First-principles data

DD-PBE0 on HSE06 geometries gives a substitutional platinum atom (Pt_Si) in silicon (charge -1, spin 1/2, about C1 symmetry, nucleus: Si with 1 Pt at 2.32 Å and 3 Si at 2.34 to 2.40 Å, 2.32 Å from the atom with the most spin) (remark: not the lowest state that a search found; the ground state is unsure; rough, as it's sensitive to the k-mesh; the isotropic part lacks core polarization) an A_iso(²⁹Si) of -55.5 MHz and an axial component b of the ²⁹Si hyperfine tensor (A∥ = a + 2b) of -11.3 MHz.